DFT results

crystal	method	result
R-3m RbDyS2(10-11) on Pnnm In4Se3(100)	r2SCAN+rVV10	work of separation 0.64 J/m²; shortest distance across 2.53 Å; interface dipole -1.94 eV
ScNi2 on AlN(000-1)	DFT-r2SCAN	interface energy 1.65 J/m²